Calculated properties

AlP, slab model of the (110) surface, about 8 Å thick, with Sb for the outermost P by revPBE → electron affinity 4.07 eV
InGaAlP3(110) surface in C222_1, no. 20, 15.9 Å film by PBEsol → electron affinity 4.43 eV
La2SO6(001) surface in C2/c, no. 15, 4.0 Å film by PBEsol → electron affinity 1.14 eV
HfSnO4(100) surface in Cmmm, no. 65, 6.8 Å film by PBE → electron affinity 5.96 eV
SnF4 in I4/mmm, no. 139, free-standing 2D crystal, 3 layers by r2SCAN+D3(BJ) → electron affinity 7.03 eV
AsSbSTe2 in R3m, sheet, 2 layers by LDA (remark: doubtful) → electron affinity 4.42 eV
HfZrSe4 in P2_1/m, no. 11, free-standing 2D crystal, 1 layer by HSE06@PBE → electron affinity 4.66 eV
akimotoite (MgSiO3) in R-3, (0001) surface, 4.6 Å film by r2SCAN → electron affinity 0.86 eV
CsAg3S2(100) surface in C2/m, no. 12, 14.6 Å film by PBE+D4 → electron affinity 3.44 eV
β-GaSe, free-standing 2D crystal, 1 layer by r2SCAN → electron affinity 3.57 eV; vs lab value: GaSe (phase not stated): electron affinity 3.35 eV
alpha-As2Te3(100) surface, 20.9 Å film by BLYP → electron affinity 3.85 eV
LiZnP, slab model of the (110) surface, about 14 Å thick, with In for the outermost Li by PBE+D3(BJ) → electron affinity 3.04 eV